Calculated properties

formula	system	functional	(0/1+) level relative to the valence band maximum [eV]	donor ionization energy (0/1+) [eV]	acceptor ionization energy (1−/0) [eV]	(1−/0) level's depth below the conduction band minimum [eV]
chalcopyrite BeSiP2	vacant phosphorus site	DD-RSH-CAM	1.13	0.81	1.78	0.16